DFT results

With DFT (r2SCAN), we obtain for an ordered alloy with Mo substituting for 1 of 8 Ti atoms in titanium(III) nitride (Fm-3m) (neutral Ti7MoN8 cell of symmetry Fm-3m, in tension along [100], other stresses relaxed) a separation of the titanium–nitrogen neighbours most extended by the load at 0% applied tensile strain of 2.076 Å, a separation of the titanium–nitrogen neighbours most extended by the load at 1% applied tensile strain of 2.098 Å, a separation of the titanium–nitrogen neighbours most extended by the load at 2.5% applied tensile strain of 2.132 Å, a separation of the titanium–nitrogen neighbours most extended by the load at 5% applied tensile strain of 2.189 Å, a separation of the titanium–nitrogen neighbours most extended by the load at 7.5% applied tensile strain of 2.248 Å and a separation of the titanium–nitrogen neighbours most extended by the load at 10% applied tensile strain of 2.308 Å.